compound  case  method  remark  result
reaction Ir(acac)3* → Ir(acac)2* + acac* on Ir(211) predosed with 1.1 acac per nm²  1.82 nm² cell, acac: acetylacetonate  harmonic transition-state theory on optB88-vdW//rev-vdW-DF2  the same calculation in rev-vdW-DF2 missed its lab check on clean surfaces' barriers; any barrier to entering the layer is left out; DFT didn't follow the whole path; may be too fast, as any rise to the separated fragments isn't counted  common logarithm of the reaction probability per surface collision from the gas phase at 300 °C, layer blocking not included 0.0
HfO$_2$(001) (monoclinic, clean surface)  Si atom (in C3H10NSi; bonded to N and 3 C) of reacted SiMe3(NHSiMe3) (split into C3H10NSi (on Hf) and C3H9Si (on O)), at a coverage of 0.95/nm²  HSE06 ΔSCF on r2SCAN+rVV10 geometries  not checked against measurements; the surface is metastable, as it has a lower form; other products may be lower  Si 2p3/2 binding energy shift referenced to Si bonded to N and 3 C in gaseous SiMe3(NHSiMe3) -0.16 eV
hydroxylated (101) face of α-cristobalite SiO$_2$ with 4.9 OH nm⁻² present as single silanols  band of the Si-O stretch of O bonded to Hf and Si (mixed with the C-C stretch of CH3 bonded to C; one mode per cell) at the reacting site after the step O-H* + Hf(NEt2)4 → O-Hf(NEt2)3* + HNEt2, lateral cell size 1.6 nm²  PBEsol  not checked against measurements; the product may have lower forms  absolute IR intensity A per cell (E-field perpendicular to the surface) 180 km/mol
gas-phase ligand-exchange intermediate (reactants ReF$_6$ + AlH(CH$_3$)$_2$, products ReHF$_5$ + Al(CH$_3$)$_2$F)  doublet, old and new bonds simultaneously present  ωB97X-D3(BJ)  -  distance between the Al and F atoms that become bonded in the reaction 1.77 angstrom; Mayer bond order (MBO) of the Al–F bond created during the reaction 0.67